Relaxed structures from a DFT study of a Ga vacancy near the interface of Al2O3 on As-terminated In0.5Ga0.5As(001)

They can include metastable forms and reference structures, such as a clean host or a free molecule. Learned potentials proposed many of the starting structures, and made any amorphous part.

A periodic cell (Al58As56Ga23H4In24O81, charge -1), relaxed in HSE06:
246
Lattice="11.849 0 0 0 11.7451 0 -0.5169 -0.4714 31.2563" pbc="T T T"
As 0.934 0.738 0.222
As 7.945 2.073 0.23
As 4.147 4.705 0.191
As 8.123 7.742 0.267
As 10.658 4.824 0.391
H 5.248 5.736 0.386
As 0.665 6.492 0.49
As 3.463 9.343 0.635
As 9.603 9.69 0.649
In 11.809 2.752 1.574
In 5.789 8.722 1.562
Ga 2.655 11.469 1.61
In 5.719 2.936 1.69
Ga 8.526 0.001 1.751
Ga 2.626 5.706 1.895
Ga 9.011 5.927 1.855
In 11.694 8.6 1.886
As 4.114 1.3 3.021
As 10.086 1.383 3.111
As 7.39 4.412 3.108
As 4.193 7.183 3.172
As 7.251 10.172 3.211
As 1.414 4.117 3.302
As 1.388 10.128 3.301
As 10.141 7.276 3.514
Ga 8.693 2.829 4.598
Ga 2.847 2.72 4.697
In 5.727 5.719 4.697
Ga 2.808 8.629 4.68
In 11.582 11.612 4.679
In 5.662 11.66 4.662
In 11.72 5.642 4.8
Ga 8.653 8.745 4.784
As 1.408 1.282 6.124
As 7.319 1.361 6.096
As 4.14 10.133 6.145
As 4.188 4.208 6.156
As 10.029 4.226 6.181
As 1.446 7.187 6.184
As 7.286 7.225 6.181
As 10.037 10.178 6.22
Ga 8.683 -0.068 7.645
In 11.717 2.799 7.649
Ga 2.788 5.676 7.634
Ga 2.77 11.588 7.642
In 5.728 2.746 7.692
Ga 8.658 5.731 7.65
In 5.708 8.686 7.685
In 11.673 8.666 7.657
As 10.098 1.327 9.1
As 4.032 1.366 9.113
As 1.529 4.175 9.112
As 7.283 4.295 9.131
As 4.146 7.152 9.097
As 10.065 7.181 9.107
As 1.39 10.149 9.124
As 7.306 10.204 9.101
Ga 8.721 2.824 10.519
Ga 2.766 8.624 10.538
In 5.685 -0.069 10.643
In -0.15 5.642 10.586
Ga 8.69 8.716 10.621
In -0.102 -0.04 10.676
In 5.61 5.654 10.705
As 1.593 1.576 11.813
As 3.93 4.08 11.934
As 7.337 1.439 12.035
As 1.394 7.16 12.027
As 7.282 7.21 12.006
As 4.146 10.074 12.012
As 10.097 10.191 12.046
As 10.1 4.182 12.065
Ga 2.693 -0.071 13.265
Ga 8.664 5.71 13.411
Ga 8.752 -0.003 13.494
In -0.066 2.682 13.531
In 5.707 2.942 13.507
Ga 2.776 5.62 13.471
In -0.18 8.659 13.515
In 5.738 8.646 13.598
As 4.135 1.259 14.773
As 1.44 10.253 14.827
As 9.979 7.143 14.876
As 7.402 10.27 14.891
As 4.006 7.135 14.964
As 10.154 1.353 15.131
As 1.385 4.237 15.123
As 7.31 4.415 15.053
Ga 8.787 8.787 16.313
Ga 2.848 8.873 16.309
In 5.613 -0.186 16.35
Ga 2.779 2.533 16.397
Ga 8.712 2.934 16.443
In 11.543 5.775 16.465
In -0.085 -0.233 16.603
In 5.529 5.727 16.576
As 0.735 7.979 17.504
As 6.579 7.987 17.522
H 8.428 0.323 17.718
As 7.327 1.366 17.741
As 2.127 0.584 17.79
As 4.57 3.503 17.773
As 10.643 9.473 17.923
As 4.698 9.629 17.891
As 9.995 4.519 18.246
H 1.045 7.674 18.957
Al 3.006 3.961 19.439
O 9.594 -0.229 19.749
O 1.409 4.671 19.761
O 6.889 5.903 19.836
Al -0.168 3.754 19.862
Al 6.922 7.846 19.909
O -0.006 1.966 19.973
Al 8.645 5.716 19.972
Al 1.569 1.054 20.082
Al 7.469 1.743 20.159
O 6.944 9.611 20.208
O 4.501 0.37 20.33
O 8.779 7.489 20.406
Al 10.398 1.059 20.5
O 9.13 2.34 20.526
Al 8.321 10.68 20.516
O 3.824 5.171 20.566
Al 5.603 10.819 20.575
Al 4.511 1.991 20.733
O 2.741 2.516 20.688
O 6.119 2.802 20.705
O 7.107 0.173 20.918
Al 5.481 5.749 20.875
Al 2.135 5.846 21.046
O 5.455 7.512 21.093
O 1.123 -0.113 21.289
O 2.635 7.527 21.409
O 11.154 3.864 21.596
O 8.754 4.964 21.605
O 0.396 6.389 21.607
Al 9.835 8.259 21.661
O -0.312 8.89 21.849
O 9.133 9.889 21.879
Al 9.34 3.327 22.015
Al 4.146 8.324 22.003
O 4.729 10.042 22
O 10.496 0.748 22.282
O 6.251 5.13 22.407
Al 1.082 7.856 22.386
Al 0.64 10.403 22.367
O 4.434 2.664 22.49
Al 6.193 3.327 22.456
O 1.999 4.767 22.502
Al 0.201 4.984 22.63
O 7.807 2.559 22.659
Al 2.719 3.188 22.684
Al 7.932 5.896 22.915
O 9.268 7.177 22.986
O 1.923 9.403 23.03
Al 9.735 10.872 23.214
Al 11.426 1.855 23.319
O 1.25 2.433 23.287
Al 4.796 10.985 23.561
O 10.114 3.003 23.673
O 4.103 7.729 23.712
O 5.897 0.75 23.757
O 11.403 10.732 23.821
O 8.469 0.028 24.018
Al 7.474 1.489 24.021
O 3.542 0.519 24.105
O 1.24 7.302 24.084
O 7.085 7.038 24.245
O 6.125 3.157 24.313
O -0.396 5.174 24.317
Al 4.638 1.95 24.422
O 8.327 4.86 24.382
O 6.127 10.007 24.358
O 9.041 9.438 24.522
O 3.228 3.294 24.598
Al 8.801 7.718 24.623
Al 2.581 8.574 24.551
Al 5.384 7.182 24.779
O 3.765 9.974 24.838
Al 9.968 4.291 24.894
Al 7.705 10.448 24.946
O -0.005 1.4 24.989
Al 6.68 4.648 25.087
Al 1.548 2.395 25.183
O 5.104 5.478 25.253
Al 0.824 6.091 25.315
Al -0.12 -0.276 25.391
Al 3.027 -0.291 25.657
O 7.902 1.672 25.81
Al 3.593 4.607 25.791
O 2.479 5.902 25.935
O 1.362 10.744 25.931
O 9.578 6.987 25.956
Al 5.314 9.847 25.977
O 1 3.681 26.223
O 2.467 1.304 26.268
O 4.942 1.981 26.251
O 5.323 8.09 26.308
O 2.233 8.438 26.308
O 9.867 3.456 26.445
O 10.341 0.061 26.482
Al 9.525 1.674 26.604
O 7.105 10.247 26.582
Al 6.555 2.35 26.747
O 6.821 4.112 26.738
O 0.305 6.712 26.899
O 4.417 11.11 26.865
Al 10.596 7.552 27.239
O 11.153 9.253 27.263
Al 1.145 9.556 27.334
O 3.509 3.856 27.44
Al 3.504 2.036 27.523
Al 2.153 6.984 27.465
Al 1.12 3.658 27.959
Al 5.209 7.619 28.043
Al 10.637 10.829 27.982
O 3.839 6.527 28.243
Al 7.694 10.021 28.243
Al 9.698 3.712 28.303
Al 6.762 4.853 28.336
O 9.379 1.939 28.37
O 6.901 2.03 28.411
O 6.593 6.587 28.422
O 8.406 8.47 28.377
O 0.476 11.124 28.371
O 1.859 2.128 28.603
O 1.789 8.45 28.647
Al 4.756 11.221 28.628
O 11.365 4.102 28.663
O 8.468 4.918 28.75
O 1.689 5.291 28.69
O 9.052 11.121 28.696
O 10.348 6.757 28.826
O 4.711 9.158 28.774
O 4.46 1.339 28.885
Al 3.622 4.889 28.963
O 6.551 11.175 28.994
Al 8.445 6.865 29.098
Al 7.996 0.809 29.193
O 5.43 4.1 29.199
O 2.989 11.04 29.18
Al 1.562 0.459 29.345
Al -0.08 5.727 29.338
Al 3.07 9.278 29.581
Al 5.673 2.357 29.686
H 9.496 9.436 30.474

A periodic cell (Al58As56Ga23H4In24O81, charge -1, net moment 2 μB), relaxed in HSE06:
246
Lattice="11.849 0 0 0 11.7451 0 -0.5169 -0.4714 31.2563" pbc="T T T"
As 0.934 0.74 0.224
As 7.942 2.075 0.232
As 4.146 4.699 0.193
As 8.116 7.74 0.271
As 10.649 4.818 0.394
H 5.246 5.729 0.393
As 0.656 6.486 0.495
As 3.46 9.338 0.636
As 9.594 9.687 0.656
In 11.801 2.749 1.579
In 5.782 8.718 1.572
Ga 2.654 11.466 1.608
In 5.714 2.928 1.696
Ga 8.518 -0.001 1.758
Ga 2.62 5.699 1.896
Ga 9.005 5.923 1.861
In 11.686 8.594 1.895
As 4.108 1.294 3.029
As 10.079 1.379 3.121
As 7.382 4.405 3.116
As 4.186 7.173 3.178
As 7.245 10.17 3.218
As 1.409 4.111 3.307
As 1.387 10.125 3.301
As 10.137 7.266 3.521
Ga 8.682 2.824 4.604
Ga 2.838 2.715 4.702
In 5.715 5.709 4.707
Ga 2.804 8.624 4.675
In 11.583 11.608 4.684
In 5.656 11.658 4.671
In 11.716 5.632 4.808
Ga 8.649 8.739 4.785
As 1.41 1.276 6.142
As 7.306 1.365 6.113
As 4.133 10.12 6.146
As 4.17 4.201 6.178
As 10.021 4.217 6.187
As 1.442 7.189 6.183
As 7.28 7.218 6.18
As 10.034 10.174 6.217
Ga 8.676 -0.081 7.638
In 11.671 2.75 7.643
Ga 2.812 5.718 7.63
Ga 8.654 5.733 7.645
Ga 2.737 11.534 7.636
In 5.741 2.781 7.705
In 5.715 8.684 7.684
In 11.657 8.657 7.653
As 4.144 1.218 9.085
As 10.079 1.303 9.117
As 1.372 4.311 9.053
As 7.293 4.306 9.149
As 4.157 7.159 9.113
As 10.038 7.196 9.107
As 1.375 10.124 9.136
As 7.324 10.185 9.103
Ga 8.717 2.817 10.529
In 11.629 5.712 10.606
Ga 2.765 8.616 10.551
Ga 8.694 8.717 10.598
In -0.115 -0.064 10.681
In 5.749 -0.141 10.668
In 5.628 5.671 10.722
As 1.599 1.555 11.785
As 3.942 4.093 11.928
As 1.383 7.173 12.044
As 7.298 7.224 12.018
As 4.163 10.045 12.028
As 7.347 1.433 12.052
As 10.086 4.186 12.072
As 10.09 10.18 12.058
Ga 2.738 -0.075 13.238
Ga 8.662 5.711 13.412
Ga 8.764 -0.001 13.492
In -0.052 2.714 13.503
In 5.707 2.937 13.496
Ga 2.768 5.627 13.45
In -0.175 8.67 13.526
In 5.75 8.635 13.615
As 4.14 1.261 14.773
As 1.446 10.281 14.812
As 9.981 7.143 14.879
As 7.414 10.274 14.896
As 7.304 4.42 15.049
As 4.007 7.125 14.963
As 10.176 1.361 15.113
As 1.399 4.24 15.117
In 5.625 -0.183 16.344
Ga 8.795 8.788 16.312
Ga 2.855 8.884 16.287
Ga 2.781 2.531 16.396
Ga 8.721 2.938 16.423
In 11.55 5.776 16.459
In -0.076 -0.222 16.599
In 5.529 5.726 16.581
As 0.746 7.987 17.484
As 6.583 7.988 17.518
H 8.441 0.325 17.712
As 7.341 1.37 17.731
As 2.133 0.586 17.794
As 4.571 3.5 17.774
As 10.653 9.479 17.914
As 4.699 9.632 17.88
As 10.002 4.522 18.242
H 1.072 7.692 18.936
Al 3.007 3.961 19.439
O 9.597 -0.229 19.747
O 1.411 4.672 19.761
O 6.892 5.904 19.835
Al -0.166 3.755 19.861
Al 6.923 7.848 19.906
O -0.004 1.967 19.974
Al 8.649 5.719 19.97
Al 1.571 1.056 20.084
Al 7.473 1.746 20.152
O 6.944 9.613 20.207
O 4.502 0.372 20.33
O 8.781 7.492 20.404
Al 10.4 1.059 20.499
O 9.133 2.341 20.525
Al 8.323 10.681 20.513
O 3.827 5.172 20.565
Al 5.605 10.822 20.576
Al 4.514 1.992 20.732
O 2.742 2.518 20.692
O 6.122 2.804 20.703
O 7.109 0.176 20.912
Al 5.484 5.75 20.874
Al 2.138 5.847 21.046
O 5.457 7.513 21.092
O 1.125 -0.112 21.291
O 2.637 7.528 21.409
O 11.156 3.866 21.595
O 8.756 4.965 21.603
O 0.398 6.39 21.607
Al 9.835 8.261 21.662
O -0.311 8.89 21.851
O 9.134 9.892 21.878
Al 9.343 3.328 22.015
Al 4.149 8.325 22.003
O 4.732 10.043 22.001
O 10.497 0.748 22.281
O 6.254 5.13 22.405
Al 1.084 7.856 22.387
Al 0.641 10.403 22.368
O 4.437 2.664 22.49
Al 6.196 3.328 22.455
O 2.001 4.767 22.502
Al 0.204 4.984 22.63
O 7.809 2.56 22.66
Al 2.721 3.187 22.68
Al 7.934 5.896 22.914
O 9.267 7.178 22.986
O 1.924 9.403 23.031
Al 9.737 10.875 23.212
Al 11.428 1.855 23.319
O 1.251 2.434 23.287
Al 4.798 10.986 23.562
O 10.116 3.004 23.672
O 4.105 7.73 23.712
O 5.899 0.751 23.757
O 11.404 10.734 23.821
O 8.471 0.028 24.019
Al 7.476 1.491 24.021
O 3.544 0.52 24.106
O 1.243 7.302 24.085
O 7.085 7.035 24.249
O 6.127 3.158 24.313
O -0.395 5.174 24.316
Al 4.64 1.952 24.421
O 8.33 4.859 24.381
O 6.128 10.008 24.36
O 9.041 9.438 24.522
O 3.229 3.295 24.598
Al 8.801 7.718 24.625
Al 2.582 8.574 24.552
Al 5.385 7.182 24.781
O 3.766 9.975 24.839
Al 9.97 4.291 24.893
Al 7.706 10.448 24.947
O -0.003 1.402 24.989
Al 6.682 4.651 25.087
Al 1.55 2.396 25.183
O 5.104 5.478 25.255
Al 0.826 6.091 25.316
Al -0.119 -0.274 25.392
Al 3.028 -0.29 25.658
O 7.903 1.673 25.81
Al 3.593 4.607 25.792
O 2.481 5.903 25.937
O 1.363 10.745 25.932
O 9.579 6.986 25.958
Al 5.316 9.848 25.978
O 1.002 3.683 26.223
O 2.468 1.305 26.269
O 4.943 1.983 26.252
O 5.323 8.091 26.31
O 2.234 8.439 26.309
O 9.868 3.457 26.445
O 10.342 0.061 26.484
Al 9.526 1.674 26.606
O 7.106 10.247 26.583
Al 6.556 2.351 26.748
O 6.823 4.113 26.738
O 0.306 6.712 26.9
O 4.418 11.111 26.867
Al 10.598 7.551 27.241
O 11.153 9.253 27.264
Al 1.146 9.556 27.335
O 3.508 3.856 27.442
Al 3.505 2.037 27.523
Al 2.154 6.985 27.467
Al 1.121 3.658 27.96
Al 5.209 7.619 28.045
Al 10.637 10.829 27.984
O 3.838 6.527 28.246
Al 7.695 10.021 28.245
Al 9.699 3.713 28.304
Al 6.763 4.854 28.337
O 9.379 1.94 28.372
O 6.9 2.03 28.412
O 6.593 6.588 28.424
O 8.407 8.47 28.381
O 0.476 11.124 28.374
O 1.859 2.128 28.604
O 1.789 8.45 28.648
Al 4.756 11.221 28.63
O 11.365 4.102 28.665
O 1.689 5.291 28.694
O 9.052 11.121 28.698
O 8.468 4.919 28.751
O 10.35 6.756 28.828
O 4.711 9.159 28.776
O 4.46 1.339 28.886
Al 3.622 4.889 28.965
O 6.551 11.175 28.995
Al 8.445 6.866 29.101
Al 7.996 0.81 29.195
O 5.43 4.101 29.201
O 2.989 11.04 29.183
Al 1.562 0.459 29.346
Al -0.08 5.725 29.342
Al 3.07 9.278 29.583
Al 5.673 2.358 29.688
H 9.494 9.434 30.484

A periodic cell (Al58As56Ga23H4In24O81, charge -2, net moment 1 μB), relaxed in HSE06:
246
Lattice="11.849 0 0 0 11.7451 0 -0.5169 -0.4714 31.2563" pbc="T T T"
As 0.928 0.753 0.213
As 7.936 2.082 0.224
As 4.137 4.697 0.184
As 8.109 7.753 0.258
As 10.646 4.827 0.387
H 5.239 5.727 0.381
As 0.654 6.497 0.5
As 3.449 9.345 0.631
As 9.591 9.697 0.647
In 11.798 2.759 1.581
In 5.767 8.725 1.579
Ga 2.641 11.473 1.607
In 5.708 2.932 1.705
Ga 8.518 0.006 1.76
Ga 8.994 5.931 1.85
Ga 2.616 5.7 1.899
In 11.676 8.605 1.903
As 4.101 1.294 3.022
As 10.08 1.387 3.114
As 7.374 4.419 3.108
As 4.181 7.174 3.174
As 7.242 10.176 3.211
As 1.405 4.117 3.309
As 1.377 10.142 3.299
As 10.123 7.271 3.514
Ga 8.685 2.837 4.599
Ga 2.84 2.715 4.708
In 5.703 5.712 4.717
Ga 2.792 8.632 4.671
In 11.581 11.626 4.699
In 5.654 11.663 4.675
In 11.705 5.644 4.814
Ga 8.642 8.743 4.791
As 1.393 1.303 6.149
As 7.315 1.373 6.098
As 4.129 10.12 6.139
As 4.146 4.218 6.177
As 10.014 4.22 6.184
As 1.435 7.205 6.17
As 7.268 7.228 6.183
As 10.028 10.183 6.219
Ga 8.682 -0.064 7.649
Ga 8.655 5.74 7.644
Ga 2.735 11.549 7.62
In 5.739 2.788 7.678
In -0.126 2.861 7.687
Ga 2.693 5.674 7.66
In 5.696 8.682 7.7
In 11.656 8.663 7.657
As 4.161 1.224 9.054
As 10.104 1.331 9.098
As 7.293 4.3 9.145
As 4.127 7.137 9.093
As 10.059 7.176 9.114
As 1.384 10.132 9.136
As 7.322 10.189 9.107
As 1.585 4.121 9.174
Ga 8.732 2.815 10.53
In -0.122 5.617 10.493
Ga 2.772 8.604 10.551
Ga 8.705 8.7 10.594
In 5.74 -0.13 10.678
In -0.1 -0.037 10.676
In 5.603 5.655 10.705
As 1.615 1.554 11.831
As 3.959 4.072 11.971
As 10.123 4.194 12.049
As 1.379 7.14 12.02
As 7.29 7.206 12.005
As 4.153 10.049 12.037
As 10.106 10.179 12.045
As 7.353 1.434 12.061
Ga 2.711 -0.087 13.269
Ga 8.682 5.703 13.387
Ga 8.77 -0.017 13.485
In -0.055 2.691 13.507
In 5.723 2.938 13.521
Ga 2.771 5.622 13.456
In -0.164 8.65 13.502
In 5.749 8.625 13.602
As 4.15 1.246 14.787
As 1.449 10.243 14.837
As 9.988 7.137 14.871
As 7.417 10.26 14.895
As 4.009 7.12 14.978
As 10.175 1.348 15.123
As 1.396 4.227 15.127
As 7.332 4.417 15.056
In 5.629 -0.2 16.346
Ga 8.804 8.778 16.308
Ga 2.854 8.863 16.318
Ga 2.785 2.518 16.398
Ga 8.728 2.925 16.423
In 11.552 5.769 16.454
In -0.078 -0.24 16.599
In 5.545 5.715 16.575
As 0.739 7.97 17.513
As 6.59 7.98 17.527
H 8.445 0.32 17.72
As 7.343 1.363 17.73
As 2.129 0.578 17.802
As 4.575 3.488 17.791
As 10.649 9.466 17.927
As 4.715 9.627 17.906
As 10 4.522 18.249
H 1.041 7.656 18.966
Al 3.003 3.964 19.436
O 9.597 -0.229 19.757
O 1.408 4.675 19.764
O 6.895 5.899 19.844
Al -0.17 3.759 19.862
Al 6.927 7.843 19.909
O -0.006 1.97 19.979
Al 8.653 5.714 19.971
Al 1.568 1.057 20.085
Al 7.474 1.742 20.143
O 6.949 9.604 20.217
O 4.494 0.379 20.339
O 8.782 7.487 20.41
Al 10.399 1.062 20.5
O 9.13 2.339 20.531
Al 8.318 10.68 20.514
Al 5.591 10.813 20.545
O 3.825 5.174 20.566
Al 4.517 2.007 20.71
O 2.736 2.525 20.699
O 6.133 2.806 20.704
O 7.101 0.173 20.9
Al 5.484 5.746 20.875
Al 2.136 5.849 21.044
O 5.457 7.508 21.096
O 1.117 -0.104 21.299
O 2.634 7.531 21.406
O 11.157 3.863 21.602
O 8.759 4.964 21.608
O 0.396 6.391 21.609
Al 9.833 8.264 21.662
O -0.313 8.893 21.848
O 9.132 9.894 21.883
Al 9.341 3.327 22.019
Al 4.149 8.326 21.997
O 4.726 10.043 21.991
O 10.494 0.752 22.286
O 6.254 5.129 22.41
Al 1.082 7.86 22.381
Al 0.636 10.406 22.369
O 4.44 2.672 22.482
Al 6.198 3.326 22.453
O 2.004 4.774 22.502
Al 0.206 4.984 22.631
O 7.812 2.562 22.668
Al 2.722 3.189 22.664
Al 7.934 5.896 22.913
O 9.264 7.181 22.989
O 1.921 9.408 23.026
Al 9.736 10.887 23.208
Al 11.431 1.863 23.314
O 1.251 2.446 23.281
Al 4.796 10.99 23.548
O 10.117 3.007 23.678
O 4.101 7.733 23.708
O 5.897 0.754 23.757
O 11.398 10.73 23.822
O 8.467 0.03 24.02
Al 7.472 1.493 24.026
O 3.541 0.525 24.098
O 1.239 7.311 24.08
O 6.125 3.16 24.313
O -0.396 5.18 24.317
O 7.082 7.035 24.25
Al 4.637 1.956 24.417
O 8.329 4.862 24.382
O 6.124 10.009 24.35
Al 2.58 8.581 24.547
O 9.037 9.437 24.527
O 3.229 3.297 24.594
Al 8.798 7.718 24.626
Al 5.38 7.184 24.777
O 3.764 9.981 24.831
Al 9.969 4.296 24.897
Al 7.702 10.447 24.941
O 0.007 1.398 24.977
Al 6.678 4.655 25.083
Al 1.553 2.398 25.177
O 5.098 5.481 25.25
Al 0.82 6.106 25.31
Al -0.12 -0.272 25.389
Al 3.028 -0.286 25.652
O 7.899 1.677 25.812
Al 3.587 4.61 25.788
O 2.472 5.904 25.931
O 1.363 10.746 25.924
O 9.579 6.984 25.956
Al 5.311 9.851 25.97
O 4.939 1.987 26.248
O 0.998 3.678 26.22
O 2.468 1.307 26.265
O 5.317 8.095 26.304
O 2.236 8.442 26.304
O 9.865 3.461 26.449
O 10.344 0.073 26.481
Al 9.52 1.681 26.611
O 7.1 10.248 26.576
Al 6.551 2.358 26.747
O 6.818 4.119 26.734
O 0.301 6.726 26.891
O 4.416 11.114 26.86
Al 10.59 7.559 27.242
O 11.15 9.261 27.258
Al 1.145 9.56 27.329
O 3.504 3.861 27.438
Al 3.501 2.041 27.521
Al 2.146 6.987 27.465
Al 1.118 3.664 27.956
Al 5.201 7.624 28.039
Al 10.637 10.837 27.981
O 3.833 6.53 28.238
Al 7.695 10.022 28.236
Al 9.696 3.717 28.313
Al 6.759 4.864 28.332
O 9.376 1.945 28.375
O 6.897 2.032 28.408
O 6.588 6.597 28.415
O 8.417 8.471 28.36
O 0.478 11.13 28.363
O 1.859 2.134 28.598
O 1.786 8.456 28.642
Al 4.754 11.224 28.624
O 11.364 4.105 28.663
O 8.464 4.927 28.745
O 1.682 5.3 28.685
O 9.049 11.126 28.688
O 10.35 6.759 28.827
O 4.705 9.163 28.769
O 4.46 1.343 28.88
Al 3.618 4.893 28.965
O 6.549 11.173 28.988
Al 8.445 6.873 29.102
Al 7.988 0.811 29.198
O 5.429 4.107 29.193
O 2.987 11.046 29.174
Al 1.56 0.465 29.345
Al -0.087 5.725 29.356
Al 3.064 9.284 29.582
Al 5.671 2.365 29.69
H 9.499 9.442 30.476

A periodic cell (Al58As56Ga23H4In24O81, charge -3), relaxed in HSE06:
246
Lattice="11.849 0 0 0 11.7451 0 -0.5169 -0.4714 31.2563" pbc="T T T"
As 0.941 0.751 0.215
As 7.941 2.08 0.224
As 4.138 4.677 0.176
As 8.122 7.748 0.253
As 10.658 4.817 0.382
H 5.244 5.702 0.375
As 0.664 6.495 0.505
As 3.462 9.341 0.628
As 9.607 9.689 0.646
In 11.806 2.752 1.592
In 5.773 8.711 1.594
Ga 2.653 11.467 1.616
In 5.713 2.91 1.727
Ga 8.538 -0.003 1.772
Ga 8.999 5.918 1.846
Ga 2.626 5.687 1.904
In 11.683 8.599 1.925
As 4.104 1.281 3.039
As 10.097 1.378 3.124
As 7.381 4.407 3.112
As 4.191 7.154 3.178
As 7.257 10.165 3.21
As 1.415 4.109 3.314
As 1.393 10.137 3.306
As 10.127 7.251 3.515
Ga 8.691 2.822 4.614
Ga 2.84 2.714 4.739
In 5.699 5.682 4.738
Ga 2.81 8.625 4.681
In 5.67 11.647 4.691
In 11.615 11.632 4.726
In 11.714 5.633 4.829
Ga 8.654 8.729 4.801
As 7.321 1.367 6.106
As 4.139 10.108 6.142
As 1.432 1.286 6.187
As 4.162 4.188 6.212
As 10.027 4.201 6.192
As 1.448 7.199 6.171
As 7.276 7.208 6.18
As 10.049 10.172 6.215
Ga 8.693 -0.08 7.643
Ga 8.653 5.718 7.65
In 5.686 2.662 7.744
In -0.099 2.858 7.708
Ga 2.686 5.662 7.676
In 5.712 8.673 7.699
In 11.675 8.661 7.67
Ga 2.872 11.594 7.693
As 10.105 1.33 9.098
As 7.276 4.265 9.122
As 4.124 7.14 9.095
As 10.044 7.184 9.105
As 1.414 10.142 9.125
As 7.341 10.175 9.104
As 3.989 1.382 9.229
As 1.562 4.152 9.216
In 5.689 -0.094 10.522
Ga 8.72 2.813 10.536
In -0.153 5.641 10.471
Ga 2.767 8.611 10.563
Ga 8.7 8.7 10.575
In -0.088 -0.042 10.661
In 5.604 5.638 10.681
As 1.596 1.567 11.845
As 7.325 1.4 12.021
As 3.946 4.076 11.972
As 10.112 4.202 12.05
As 1.365 7.141 12.022
As 7.28 7.202 11.993
As 4.174 10.072 12.005
As 10.106 10.178 12.035
Ga 2.718 -0.087 13.245
Ga 8.669 5.705 13.375
Ga 8.751 -0.018 13.453
In -0.077 2.69 13.507
In 5.724 2.918 13.486
Ga 2.76 5.627 13.451
In -0.167 8.656 13.496
In 5.734 8.633 13.572
As 4.145 1.248 14.783
As 1.454 10.249 14.831
As 9.98 7.137 14.868
As 7.411 10.253 14.882
As 7.318 4.41 15.044
As 4.003 7.126 14.977
As 10.154 1.344 15.115
As 1.387 4.226 15.131
In 5.627 -0.206 16.328
Ga 8.801 8.78 16.298
Ga 2.848 8.866 16.318
Ga 2.777 2.516 16.394
Ga 8.712 2.918 16.404
In 11.547 5.772 16.449
In -0.084 -0.236 16.581
In 5.545 5.716 16.562
As 0.731 7.973 17.517
As 6.586 7.982 17.529
H 8.441 0.321 17.717
As 7.335 1.359 17.725
As 2.118 0.579 17.803
As 4.569 3.482 17.802
As 10.644 9.473 17.921
As 4.716 9.634 17.915
As 9.994 4.526 18.252
H 1.028 7.656 18.972
Al 2.993 3.97 19.433
O 9.591 -0.226 19.765
O 1.402 4.682 19.767
O 6.896 5.9 19.849
Al -0.178 3.765 19.86
Al 6.926 7.844 19.907
O -0.011 1.976 19.985
Al 8.655 5.715 19.971
Al 1.565 1.061 20.084
Al 7.473 1.742 20.132
O 6.947 9.603 20.226
O 4.487 0.39 20.343
O 8.781 7.489 20.414
Al 10.396 1.065 20.502
O 9.127 2.341 20.535
Al 8.311 10.683 20.519
Al 5.579 10.814 20.524
O 3.819 5.18 20.567
Al 4.519 2.026 20.68
O 2.726 2.533 20.705
O 6.143 2.814 20.699
O 7.092 0.176 20.893
Al 5.482 5.747 20.874
Al 2.133 5.855 21.044
O 5.455 7.508 21.096
O 1.116 -0.098 21.303
O 2.631 7.537 21.407
O 11.155 3.865 21.605
O 8.759 4.968 21.613
O 0.393 6.397 21.611
Al 9.832 8.268 21.66
O -0.314 8.899 21.851
O 9.13 9.898 21.886
Al 9.339 3.33 22.02
Al 4.149 8.329 21.994
O 4.721 10.047 21.984
O 10.494 0.755 22.289
Al 6.197 3.328 22.448
O 6.253 5.133 22.411
Al 1.08 7.865 22.383
Al 0.634 10.411 22.371
O 4.442 2.68 22.472
O 2.001 4.777 22.502
Al 2.721 3.189 22.644
Al 0.204 4.988 22.631
O 7.812 2.567 22.673
Al 7.933 5.902 22.913
O 9.27 7.185 22.989
O 1.918 9.412 23.03
Al 9.735 10.889 23.211
Al 11.432 1.869 23.313
O 1.254 2.45 23.279
Al 4.796 10.995 23.541
O 10.116 3.01 23.681
O 4.102 7.736 23.706
O 5.896 0.757 23.758
O 11.398 10.735 23.826
O 8.465 0.036 24.02
Al 7.469 1.499 24.029
O 3.541 0.529 24.093
O 1.242 7.311 24.079
O 7.084 7.049 24.241
O 6.124 3.16 24.31
O -0.397 5.183 24.315
O 6.124 10.012 24.346
Al 4.636 1.961 24.412
O 8.327 4.869 24.385
Al 2.582 8.583 24.547
O 9.038 9.444 24.526
O 3.232 3.301 24.59
Al 8.801 7.725 24.624
Al 5.383 7.187 24.772
O 3.765 9.985 24.827
Al 9.968 4.299 24.899
Al 7.7 10.452 24.938
O 0.011 1.405 24.977
Al 6.678 4.649 25.083
Al 1.559 2.406 25.17
O 5.104 5.484 25.248
Al 0.825 6.101 25.308
Al -0.117 -0.264 25.391
Al 3.03 -0.281 25.648
O 7.897 1.679 25.815
Al 3.591 4.613 25.786
O 2.48 5.91 25.928
O 1.366 10.751 25.923
O 9.58 6.992 25.954
Al 5.311 9.854 25.966
O 4.94 1.992 26.246
O 1.004 3.69 26.211
O 2.471 1.313 26.26
O 5.318 8.098 26.298
O 2.238 8.446 26.304
O 10.346 0.079 26.481
O 9.866 3.464 26.45
Al 9.518 1.686 26.615
O 7.1 10.25 26.573
O 6.82 4.118 26.734
Al 6.549 2.356 26.755
O 0.304 6.731 26.881
O 4.419 11.121 26.854
Al 10.595 7.56 27.24
O 11.153 9.264 27.257
Al 1.148 9.566 27.33
O 3.503 3.865 27.436
Al 3.502 2.045 27.522
Al 2.146 6.988 27.467
Al 1.125 3.673 27.95
Al 5.203 7.627 28.035
Al 10.638 10.84 27.981
O 3.836 6.532 28.235
Al 7.696 10.023 28.235
Al 9.7 3.719 28.323
Al 6.764 4.868 28.331
O 9.378 1.948 28.377
O 6.897 2.032 28.413
O 6.591 6.6 28.407
O 8.42 8.473 28.354
O 0.479 11.136 28.359
O 1.859 2.138 28.591
O 1.788 8.46 28.641
Al 4.755 11.228 28.621
O 11.371 4.108 28.657
O 8.468 4.931 28.741
O 1.683 5.311 28.678
O 9.049 11.129 28.683
O 10.356 6.761 28.824
O 4.706 9.167 28.759
O 4.462 1.347 28.878
Al 3.624 4.896 28.968
O 6.548 11.171 28.983
Al 8.451 6.879 29.108
Al 7.989 0.812 29.207
O 5.433 4.111 29.186
O 2.987 11.047 29.165
Al 1.561 0.469 29.347
Al -0.086 5.723 29.369
Al 3.068 9.286 29.583
Al 5.67 2.369 29.701
H 9.532 9.427 30.478
